DFT results

an SnS-type monolayer of SnTe, at -2% biaxial strain, uniform polarization reversal at fixed lattice | r2SCAN+rVV10 (remark: not checked against measurements) | transition barrier between opposite polarization states: 1.43 meV per 4-atom cell